{"formula": "Heusler PbPd₂Y", "case": "r2SCAN structure", "xc": "PBEsol + Boltzmann transport with a constant relaxation time", "remark": "the same calculation in r2SCAN missed its lab check on Hall coefficients for a constant mean free path; the lattice has imaginary phonons at 295 K in one or more functionals", "ordinary RH at 295 K (low-field limit, negative if electron-like) [×10⁻¹⁰ m³/C]": 3.11}
{"formula": "Ag₂La", "sg": "#74", "case": "r2SCAN structure, axes a < b < c", "xc": "r²SCAN + Boltzmann transport with a constant relaxation time", "remark": "this method missed its lab check on Hall coefficients for a constant mean free path; a component's sign depends on the scattering that is assumed", "ordinary RH (B ∥ a, B → 0, 295 K) [×10⁻¹⁰ m³/C]": -2.48, "ordinary Hall effect (OHE) coefficient in a weak b-axis magnetic field at 295 K (negative for electrons) [×10⁻¹⁰ m³/C]": -0.421, "initial slope dρ_H/dB of the ordinary Hall resistivity at 295 K for B ∥ c (negative if electron-like) [×10⁻¹⁰ m³/C]": 0.202, "ordinary Hall coefficient R0 in the weak-field limit at 295 K, averaged over directions (negative for electron-like carriers) [×10⁻¹⁰ m³/C]": -0.901}
{"formula": "BaPdSb2", "sg": "Cmcm", "case": "r2SCAN structure, axes a < c < b", "xc": "r²SCAN + spin-orbit coupling + Boltzmann transport with a constant mean free path", "remark": "the same calculation in r2SCAN missed its lab check; without dispersion, so weakly bound layers or chains may lie too far apart; so anisotropic that a polycrystal's value can lie far from the mean", "ordinary RH (B ∥ a, B → 0, 295 K) [×10⁻¹⁰ m³/C]": -8.33, "ordinary Hall effect (OHE) coefficient in a weak b-axis magnetic field at 295 K (negative for electrons) [×10⁻¹⁰ m³/C]": 3.83, "initial slope dρ_H/dB of the ordinary Hall resistivity at 295 K for B ∥ c (negative if electron-like) [×10⁻¹⁰ m³/C]": 22.4, "ordinary Hall coefficient R0 in the weak-field limit at 295 K, averaged over directions (negative for electron-like carriers) [×10⁻¹⁰ m³/C]": 5.97}
{"formula": "Sr2Rh5B4", "sg": "Fmmm", "case": "r2SCAN structure, axes a < b < c", "xc": "HSE06 + Boltzmann transport with a constant mean free path", "remark": "the same calculation in r2SCAN missed its lab check", "ordinary RH (B ∥ a, B → 0, 295 K) [×10⁻¹⁰ m³/C]": 1.70, "ordinary Hall effect (OHE) coefficient in a weak b-axis magnetic field at 295 K (negative for electrons) [×10⁻¹⁰ m³/C]": 7.80, "initial slope dρ_H/dB of the ordinary Hall resistivity at 295 K for B ∥ c (negative if electron-like) [×10⁻¹⁰ m³/C]": 4.69, "ordinary Hall coefficient R0 in the weak-field limit at 295 K, averaged over directions (negative for electron-like carriers) [×10⁻¹⁰ m³/C]": 4.73}
{"formula": "A15 AlNb₃", "case": "r2SCAN structure", "xc": "r²SCAN + spin-orbit coupling + Boltzmann transport with a constant relaxation time", "remark": "the same calculation in r2SCAN missed its lab check on Hall coefficients for a constant mean free path; the lattice has imaginary phonons at 295 K in one or more functionals", "ordinary RH at 295 K (low-field limit, negative if electron-like) [×10⁻¹⁰ m³/C]": -1.36}
{"formula": "Nb₅Sb₄", "sg": "#87", "case": "r2SCAN structure", "xc": "r²SCAN + Boltzmann transport with a constant relaxation time", "remark": "this method missed its lab check on Hall coefficients for a constant mean free path", "ordinary RH (B ∥ a, B → 0, 295 K) [×10⁻¹⁰ m³/C]": -1.88, "initial slope dρ_H/dB of the ordinary Hall resistivity at 295 K for B ∥ c (negative if electron-like) [×10⁻¹⁰ m³/C]": -13.3, "ordinary Hall coefficient R0 in the weak-field limit at 295 K, averaged over directions (negative for electron-like carriers) [×10⁻¹⁰ m³/C]": -5.68}
{"formula": "Heusler CuRh₂Sn", "xc": "PBEsol + Boltzmann transport with electron-phonon scattering", "remark": "the same calculation in r2SCAN missed its lab check on Hall coefficients for a constant mean free path", "ordinary RH at 295 K (low-field limit, negative if electron-like) [×10⁻¹⁰ m³/C]": 3.20, "Hall mobility limited by electron-phonon scattering at T = 295 K [cm² V⁻¹ s⁻¹]": 67}
{"formula": "Zr3Al4C6", "sg": "R-3m", "case": "r2SCAN structure", "xc": "r²SCAN + spin-orbit coupling + Boltzmann transport with a constant relaxation time", "remark": "the same calculation in r2SCAN missed its lab check on Hall coefficients for a constant mean free path; a component's sign depends on the scattering that is assumed; may not be converged; so anisotropic that a polycrystal's value can lie far from the mean", "ordinary RH (B ∥ a, B → 0, 295 K) [×10⁻¹⁰ m³/C]": 1.85, "initial slope dρ_H/dB of the ordinary Hall resistivity at 295 K for B ∥ c (negative if electron-like) [×10⁻¹⁰ m³/C]": -2.74, "ordinary Hall coefficient R0 in the weak-field limit at 295 K, averaged over directions (negative for electron-like carriers) [×10⁻¹⁰ m³/C]": 0.320}
{"formula": "AuLa₂", "sg": "#62", "case": "r2SCAN structure, axes b < a < c", "xc": "PBEsol + Boltzmann transport with a constant mean free path", "remark": "the same calculation in r2SCAN missed its lab check; a component's sign depends on the scattering that is assumed; so anisotropic that a polycrystal's value can lie far from the mean", "ordinary RH (B ∥ a, B → 0, 295 K) [×10⁻¹⁰ m³/C]": 1.01, "ordinary Hall effect (OHE) coefficient in a weak b-axis magnetic field at 295 K (negative for electrons) [×10⁻¹⁰ m³/C]": 5.51, "initial slope dρ_H/dB of the ordinary Hall resistivity at 295 K for B ∥ c (negative if electron-like) [×10⁻¹⁰ m³/C]": -0.270, "ordinary Hall coefficient R0 in the weak-field limit at 295 K, averaged over directions (negative for electron-like carriers) [×10⁻¹⁰ m³/C]": 2.08}
{"formula": "CaGe₂Ni₂", "sg": "#139", "case": "r2SCAN structure", "xc": "HSE06 + Boltzmann transport with a constant mean free path", "remark": "the same calculation in r2SCAN missed its lab check", "ordinary RH (B ∥ a, B → 0, 295 K) [×10⁻¹⁰ m³/C]": 0.207, "initial slope dρ_H/dB of the ordinary Hall resistivity at 295 K for B ∥ c (negative if electron-like) [×10⁻¹⁰ m³/C]": 0.959, "ordinary Hall coefficient R0 in the weak-field limit at 295 K, averaged over directions (negative for electron-like carriers) [×10⁻¹⁰ m³/C]": 0.458}
{"formula": "AuLaSb", "sg": "#194", "case": "r2SCAN structure", "xc": "r²SCAN + Boltzmann transport with a constant mean free path", "remark": "this method missed its lab check; without dispersion, so weakly bound layers or chains may lie too far apart; its Fermi surface is small, so slight doping could change this greatly; the bands' parts of the mean Hall coefficient nearly cancel, so unequal scattering could change even its sign", "ordinary RH (B ∥ a, B → 0, 295 K) [×10⁻¹⁰ m³/C]": 207, "initial slope dρ_H/dB of the ordinary Hall resistivity at 295 K for B ∥ c (negative if electron-like) [×10⁻¹⁰ m³/C]": 302, "ordinary Hall coefficient R0 in the weak-field limit at 295 K, averaged over directions (negative for electron-like carriers) [×10⁻¹⁰ m³/C]": 239}
{"formula": "BaZn₂", "sg": "#15", "case": "r2SCAN structure, axes c < b < a", "xc": "LAK + Boltzmann transport with a constant relaxation time", "remark": "the same calculation in r2SCAN missed its lab check on Hall coefficients for a constant mean free path; in the main functional it relaxed into a higher symmetry; the mean Hall coefficient's sign depends on the scattering that is assumed", "ordinary Hall coefficient R0 in the weak-field limit at 295 K, averaged over directions (negative for electron-like carriers) [×10⁻¹⁰ m³/C]": 0.335}